Crystal	Case	Functional	Remark	log10 of the uptake rate ratio of Ru(0001) to SiO2 at 150 °C	log10 of the uptake rate ratio of Ru(0001) to SiO2 at 250 °C	log10 of the uptake rate ratio of Ru(0001) to SiO2 at 350 °C
bare Ru(0001) versus amorphous SiO2 with 4.1 OH per nm²	initial uptake of tetrakis(dimethylamido)zirconium with no inhibitor, precursor at 10 Pa	transition-state theory on r2SCAN+rVV10 (no better than guessing on published processes)	this method missed its lab check on sticking probabilities; first steps on ideal surfaces, not a film's selectivity; one patch of a glass that a learned potential made; the slab has a lower form; this approach missed its lab check on selectivity; uptake on Ru(0001) may be too high; uptake on SiO2 may be too high	0.0	0.0	0.0